Calculated properties

formula	space group	experiment	theory	remark	net moment [μB per atom]
LiBrF4	P42/m	-	DFT (r2SCAN)	-	0.00
Hg4MnTe5	I-4	-	r²SCAN+rVV10	-	0.00
H5LiO6Te	Pc	-	r²SCAN+rVV10	-	0.00
Br2CsGeI	P4bm	-	r²SCAN+rVV10	-	0.00
BaHg2Sn2	P6_3/mmc	-	DFT (r2SCAN)	-	0.00
Li2ZnSi	F-43m	-	DFT (r2SCAN)	-	0.00
Cs3NaTe	Pm-3m	-	DFT (PBE)	-	0.00
BaGaGe	P6_3/mmc	-	DFT (r2SCAN)	-	0.00
B4NaRh6Y	P6/mmm	-	DFT (r2SCAN)	-	0.00
CrOs4	P63/mmc	-	DFT (r2SCAN)	-	0.00
C2FeKN2	Cm	-	DFT (r2SCAN)	the magnetic order is undecided	0.50
defect chalcopyrite CdGa2Se4	-	-	DFT (r2SCAN)	-	0.00
CoH7Mg	C2/c	-	DFT (PBEsol)	-	0.00
CuGdSi	P-6m2	CuGdSi (AlB2 type, P6/mmm): saturation moment per atom = 2.3 μB	DFT (r2SCAN)	-	2.47
Ag3Cs2P2Rb	R-3m	-	DFT (r2SCAN)	-	0.00
NaLiSi3O7	Cc	-	DFT (r2SCAN)	-	0.00